First-principles data

Crystal & Case & Method & Remark & Result \\
\hline
short-circuited TiN(111)/Hf0.5Zr0.5O2(001)/TiN(111) capacitor with a polar Pca2_1 film and Ti-terminated electrodes & 8 cation planes thick, ordered alloy, rock-salt TiN strained to fit the film, abrupt single-domain model, polarization counted from cubic fluorite, with W in place of the metal of the electrode's first plane at its top interface, at the bottom electrode & r²SCAN+rVV10 & this method missed its lab check; includes any change in the interface's bonding & electron barrier change ΔΦn upon polarization switching (away from the electrode minus toward it) 0.58 eV; effective screening length λ_eff 0.049 angstrom \\
MFM capacitor at V = 0 (film: Pca21 Hf0.5Zr0.5O2 (001), both electrodes: W (110)) & 8 cation planes thick, ordered alloy, bcc W strained to fit the film, abrupt single-domain model, polarization counted from cubic fluorite, with Mo in place of all the outermost cations and 1 O added for each outermost cation at its top interface, at the top electrode & PBEsol on r²SCAN+rVV10 geometries & the same calculation in r2SCAN+rVV10 missed its lab check; sensitive to spin; includes any change in the interface's bonding & electron barrier change ΔΦn upon polarization switching (away from the electrode minus toward it) 0.03 eV \\